Simulation summary

r2SCAN meta-GGA run on TlAs (space group C2/m), (401) slab finished: E_surf = 0.18 J/m^2
r2SCAN+rVV10 run on Bi5Se8 (space group F-43m), (110) slab finished: E_surf = 0.26 J/m^2
r2SCAN+rVV10 run on ErBi2O4I (space group P4/mmm), (001) slab finished: E_surf = 0.44 J/m^2
r2SCAN+U run on Bi3FeO7 (space group P21), (001) surface finished: E_surf = 0.47 J/m^2
r2SCAN meta-GGA run on Zr2CO (space group C2/c), (100) surface finished: E_surf = 1.77 J/m^2
r2SCAN+rVV10 run on 1:2 ordered perovskite Ba3ZnTa2O9, (01-12) slab finished: E_surf = 1.21 J/m^2
r2SCAN meta-GGA run on Mg3Zn2Ga3 (space group Pmmm), (112) surface finished: E_surf = 0.61 J/m^2
r2SCAN meta-GGA run on Zr3Si2 (space group P4/mbm), (310) slab finished: E_surf = 2.14 J/m^2
r2SCAN meta-GGA run on WC-type MoP, (11-22) slab finished: E_surf = 2.23 J/m^2
r2SCAN meta-GGA run on Pr12MgNi6 (space group Im-3), (321) slab, treated as non-magnetic finished: E_surf = 0.94 J/m^2
r2SCAN meta-GGA run on VFe3Al2 (space group P-3m1), (11-20) slab finished: E_surf = 2.24 J/m^2
r2SCAN meta-GGA run on TaNi2 (space group I4/mmm), (112) surface, no spin finished: E_surf = 2.65 J/m^2